Calculated properties

r2SCAN+U+rVV10 run on molybdenum trioxide (MoO3) [Pm, #6] finished: volumetric mass density = 4.48 g cm⁻³, energy above the convex hull of competing phases = 49 meV/atom, density of states at the Fermi level = 0.03 per eV per atom; vs expt.: MoO3 (orthorhombic, Pnma): density = 4.692 g/cm³
PBE run on Nb3Ti3Sb2 [R32, #155] finished: volumetric mass density = 7.61 g cm⁻³, E_coh = 5.61 eV/atom, density of states at the Fermi level = 1.31 per eV per atom
PBE run on SnO [Cmcm] finished: volumetric mass density = 5.62 g cm⁻³, energy above the convex hull of competing phases = 154 meV/atom, E_coh = 4.25 eV/atom; vs expt.: SnO (P4/nmm): cohesive energy = 833 kJ/mol (heats of formation); SnO (tetragonal, P4/nmm): density = 6.446 g/cm³
r2SCAN run on CaLiSb [Pnma, #62] finished: volumetric mass density = 3.80 g cm⁻³, energy above the convex hull of competing phases = -94 meV/atom, E_coh = 3.18 eV/atom
r2SCAN run on Fe3Cl8 [C2, #5] finished: volumetric mass density = 2.79 g cm⁻³, energy above the convex hull of competing phases = 18 meV/atom, E_coh = 3.29 eV/atom
r2SCAN+D4 run on NH4PCl4 [C2/m, #12] finished: volumetric mass density = 1.72 g cm⁻³, energy above the convex hull of competing phases = 57 meV/atom
r2SCAN run on TlAgOF2 [Pnma] finished: volumetric mass density = 8.19 g cm⁻³, E_coh = 3.18 eV/atom
r2SCAN+rVV10 run on MgTl4I6 [Im-3m, #229] finished: volumetric mass density = 5.63 g cm⁻³, energy above the convex hull of competing phases = 87 meV/atom, E_coh = 2.59 eV/atom
r2SCAN run on CeCoAl4 [Pmma] finished: volumetric mass density = 4.85 g cm⁻³, E_coh = 4.33 eV/atom, density of states at the Fermi level = 0.35 per eV per atom
PBE run on FeCsSeO4 [C2, #5] finished: volumetric mass density = 3.66 g cm⁻³, energy above the convex hull of competing phases = 40 meV/atom, E_coh = 4.19 eV/atom
r2SCAN run on AgBa2O3 [Immm, #71] finished: volumetric mass density = 6.55 g cm⁻³, energy above the convex hull of competing phases = -44 meV/atom, E_coh = 4.62 eV/atom
r2SCAN run on β-KSiH3 [Pnma] finished: volumetric mass density = 1.47 g cm⁻³, energy above the convex hull of competing phases = 42 meV/atom, E_coh = 2.69 eV/atom
r2SCAN run on FeVO4 [Pnc2] finished: volumetric mass density = 4.76 g cm⁻³, E_coh = 5.58 eV/atom; vs expt.: FeVO4 (P-1): density = 3.6 g/cm³
r2SCAN run on Ni2CuO4 [P2/m, #10] finished: volumetric mass density = 5.77 g cm⁻³, energy above the convex hull of competing phases = 55 meV/atom, E_coh = 4.46 eV/atom
r2SCAN run on vanadyl arsenate (VO(AsO4)) [Cc, #9], no spin finished: volumetric mass density = 3.72 g cm⁻³, E_coh = 4.96 eV/atom
r2SCAN run on GdTiVN4 [Amm2] finished: volumetric mass density = 6.94 g cm⁻³, E_coh = 6.01 eV/atom, density of states at the Fermi level = 0.12 per eV per atom
r2SCAN run on GdBCO (Ba2GdCu3O7) [Pmmm, #47] finished: volumetric mass density = 7.04 g cm⁻³, energy above the convex hull of competing phases = 5 meV/atom, E_coh = 5.08 eV/atom, density of states at the Fermi level = 0.20 per eV per atom
r2SCAN run on Mo4Al17S32 [Cmm2, #35] finished: volumetric mass density = 3.25 g cm⁻³, energy above the convex hull of competing phases = 19 meV/atom, E_coh = 4.52 eV/atom
r2SCAN run on Ca3EuH8 [Cmmm] finished: volumetric mass density = 2.84 g cm⁻³, energy above the convex hull of competing phases = 36 meV/atom, E_coh = 2.90 eV/atom, density of states at the Fermi level = 0.26 per eV per atom
r2SCAN run on Al2CsF7 [P4/mmm, #123] finished: volumetric mass density = 3.84 g cm⁻³, energy above the convex hull of competing phases = 56 meV/atom, E_coh = 5.09 eV/atom
r2SCAN run on NbOs2Ir [Cmcm] finished: volumetric mass density = 18.61 g cm⁻³, E_coh = 7.76 eV/atom, density of states at the Fermi level = 0.69 per eV per atom
r2SCAN+rVV10 run on Au3CsTe2 [P-3m1, #164] finished: volumetric mass density = 8.14 g cm⁻³, energy above the convex hull of competing phases = 40 meV/atom, E_coh = 3.25 eV/atom
PBE run on Ba2XeO6 [Fm-3m, #225] finished: volumetric mass density = 5.60 g cm⁻³, energy above the convex hull of competing phases = 227 meV/atom, E_coh = 3.53 eV/atom
r2SCAN+U run on Mg4Mn5As6O24 [I-4, #82] finished: volumetric mass density = 4.35 g cm⁻³, energy above the convex hull of competing phases = -8 meV/atom